At the DFT (r2SCAN) level, ordered Hf₀.₅Zr₀.₅Mo₂ (F4̄3m) shows an e-ph coupling constant of 0.286 and an electron MFP at 300 K of 10.40 nm.
At the DFT (r2SCAN) level, ordered CuS₀.₅Te₀.₅ (P4̄m2) (+2.4% biaxial (100) strain at constant perpendicular cell length) shows an e-ph coupling constant of 0.431 and an electron MFP at 300 K of 6.783 nm.
According to DFT-PBEsol, ZrNbB₄ (Pmmm) (1/1 superlattice) has an e-ph coupling constant of 0.393 and an electron MFP at 300 K of 13.20 nm.
According to DFT-PBEsol, LaYPtCu (Amm2) (same cell size and shape as LaYPtPd) has an e-ph coupling constant of 0.478 and an electron MFP at 300 K of 4.367 nm.
At the DFT (r2SCAN) level, MoIr (Amm2) shows an e-ph coupling constant of 0.680 and an electron MFP at 300 K of 4.235 nm.
According to DFT (r2SCAN), W6SiAs (Pm-3) has an e-ph coupling constant of 0.785 and an electron MFP at 300 K of 3.949 nm.
At the DFT (r2SCAN) level, Ba₂Zn₃ (Immm) (same cell size and shape as Ca₂Zn₃) shows an e-ph coupling constant of 0.929 and an electron MFP at 300 K of 3.354 nm.
At the DFT (r2SCAN) level, NiAgAl2 (Fm-3m) shows an e-ph coupling constant of 0.300 and an electron MFP at 300 K of 17.62 nm.
At the DFT (r2SCAN) level, NiAu₇ (Fm3̄m) shows an e-ph coupling constant of 0.163 and an electron MFP at 300 K of 25.41 nm.
According to DFT (r2SCAN), V₇Ge (Pm3̄) has an e-ph coupling constant of 0.657 and an electron MFP at 300 K of 1.712 nm.
At the DFT (r2SCAN) level, ordered Ta₀.₅Nb₀.₅WC (Pm) shows an e-ph coupling constant of 0.387 and an electron MFP at 300 K of 8.459 nm.
According to DFT-PBEsol, rutile RuO₂ (under biaxial strain of +3% in the (110) plane) has an e-ph coupling constant of 0.731 and an electron MFP at 300 K of 4.171 nm.
According to DFT (r2SCAN), MgPtPdSn (F4̄3m) has an e-ph coupling constant of 0.720 and an electron MFP at 300 K of 7.405 nm.
According to DFT-PBEsol, Ta₂WTiC₂ (Pm) has an e-ph coupling constant of 0.217 and an electron MFP at 300 K of 8.825 nm.
According to DFT (r2SCAN), Ta₂MoCB₂ (Pm) has an e-ph coupling constant of 0.407 and an electron MFP at 300 K of 5.336 nm.
According to DFT (r2SCAN), Nb₂TaMo₃ (Cmm2) has an e-ph coupling constant of 0.427 and an electron MFP at 300 K of 9.174 nm.
According to DFT (r2SCAN), TaMo₂ (Cmme) has an e-ph coupling constant of 0.281 and an electron MFP at 300 K of 14.87 nm.
At the DFT (r2SCAN) level, TiAgInSn (Pmmm) (same cell size and shape as ZrAgInSn) shows an e-ph coupling constant of 0.460 and an electron MFP at 300 K of 6.094 nm.
At the DFT-PBEsol level, Sr₂GaSn (Amm2) (remark: doubtful) shows an e-ph coupling constant of 0.225 and an electron MFP at 300 K of 6.415 nm.
At the DFT (r2SCAN) level, Zr₃MoSi₂ (Fmm2) shows an e-ph coupling constant of 0.429 and an electron MFP at 300 K of 4.143 nm.
According to DFT (r2SCAN), TiZrW2N4 (Amm2) (on the lattice of TiNbW2N4) (remark: doubtful) has an e-ph coupling constant of 0.103 and an electron MFP at 300 K of 18.65 nm.
According to DFT-PBEsol, VWAuPt (Pmmm) (same cell size and shape as VWRhPt) (remark: doubtful: a reported test of magnetic order or of stability may not show what is said of it) has an e-ph coupling constant of 0.783 and an electron MFP at 300 K of 3.555 nm.
At the DFT (r2SCAN) level, TiMoAgAl (Pmmm) shows an e-ph coupling constant of 0.251 and an electron MFP at 300 K of 9.591 nm.
According to DFT (r2SCAN), LaAuZn₂Si (Imm2) has an e-ph coupling constant of 0.400 and an electron MFP at 300 K of 8.312 nm.